[DFT-r2SCAN] Ba2Bi2O7 (C2/m), -1.2% biaxial strain in the (010) plane: a-axis length = 7.252 angstrom, lattice parameter b = 11.60 angstrom, c-axis length = 5.779 angstrom, density = 5.650 g/cm³, average nearest-neighbor distance = 2.111 angstrom, shortest bond length from Ba to its first coordination sphere = 2.574 angstrom